| Formula | Space group | Case | Theory | Seebeck coefficient without doping at 300 K [μV/K] |
|---|---|---|---|---|
| Sr5Pb3 | I4/mcm | temperature: 300 | a constant relaxation time in r2SCAN with spin-orbit coupling | -12 |